Simulation summary

- Mg3Pd6Pt in P2_1/m, #11: r²SCAN resistivity times mean free path along worst axis 24.8 ×10⁻¹⁶ Ω m²
- SrGdAgTe2Se in Cmcm, #63: r2SCAN+rVV10 field gradient Vzz (Ag) -0.95 ×10²¹ V/m², field gradient's asymmetry (Ag) 0.92, field gradient Vzz (Sr) -1.48 ×10²¹ V/m², field gradient's asymmetry (Sr) 0.06, quadrupole coupling size (Sr) 10.9 MHz, highest NQR line (Sr) 1.82 MHz
- C-type GaP3O9: HSE06 computed least direct gap 7.29 eV, computed band gap with spin-orbit coupling 7.29 eV
- Cs2SnAsH in P2_1/m, #11: r2SCAN+rVV10 mean Bader basin volume (Cs) 40.7 Å³, mean Bader basin volume (Sn) 35.8 Å³, mean Bader basin volume (As) 41.6 Å³, mean Bader basin volume (H) 11.8 Å³
- Ti4TaIn3 in I4/mmm: r²SCAN quadrupole coupling size (Ta) 419 MHz, highest NQR line (Ta) 89.7 MHz
- Zr6AgC4 in Cmcm, #63: r²SCAN energy of formation -0.8 eV per atom
- RbAg5S3 in P-62c, #190: HSE06 computed band gap 1.3 eV
- Fr2NaGdI6 in Fm-3m, #225: HSE06 computed band gap 4.0 eV
- Fe2Pd5 in C2/c, #15: r²SCAN shear modulus 50.5 GPa, Young's modulus 138 GPa, Poisson ratio 0.37, density 10.6 g/cm³, hydrostatic bulk modulus 174 GPa, universal anisotropy index 0.71
- Fe2Pd8Cu in C2/m: r²SCAN field gradient Vzz (Fe) -1.71 ×10²¹ V/m², field gradient's asymmetry (Fe) 0.18, field gradient Vzz (Cu) 0.35 ×10²¹ V/m², field gradient's asymmetry (Cu) 0.98, quadrupole coupling size (Cu) 1.84 MHz, highest NQR line (Cu) 1.06 MHz
- Ag3GeCl2F6 in C2/m, #12: HSE06 computed gap of one spin 3.82 eV
- V15Al in Pm-3m, #221: r²SCAN largest spin moment within a sphere 0.89 μB
- Sc5HfN5 in C2/m: r²SCAN wavelength (dip in reflectance) 460 nm, reflectance (dip in reflectance) 15 %
- Zr5Mn4Ir in P4/mmm: r²SCAN largest spin moment within a sphere 3.69 μB
- ordered Ba0.25Sr0.75Pd2 in R3m, #160: r²SCAN states at the Fermi level per eV per atom of its element (Ba 5d) 0.28, states at the Fermi level per eV per atom of its element (Sr 4d) 0.17, states at the Fermi level per eV per atom of its element (Pd 4d) 0.16
- BaMg2PtIn in I4mm: r²SCAN electrons per atom (filled shells, In 5p) 3.0, band centre from the Fermi level (filled shells, In 5p) -1.77 eV